DFT results

amorphous 3:1:2 indium-gallium-zinc oxide, interstitial H (charge 0; as H on metal; nearest metals Zn at 1.9 Å, In at 2.1 Å, In at 2.4 Å, Zn at 2.8 Å and In at 3.3 Å) by DFT-HSE06 (remark: not checked against measurements; a learned potential made the glass; the structure isn't a minimum in HSE06) → energy relative to the mean of the two neighbouring charge states (positive if this form is never stable, counting only the hydride at -1) 2.33 eV
non-crystalline In-Zn oxide of metal composition In:Zn = 2:1, O vacancy with one H 3.3 Å away (charge 0; as H on metal; the missing O was bonded to 1 In and 2 Zn; the metals nearest to the vacant site are In at 2.0 Å, In at 2.0 Å, In at 2.6 Å, In at 2.7 Å and In at 3.8 Å) by DFT-HSE06 (remark: not checked against measurements; a learned potential made the glass; it may ionize in a larger cell) → energy relative to the mean of the two neighbouring charge states (positive if this form is never stable) 1.28 eV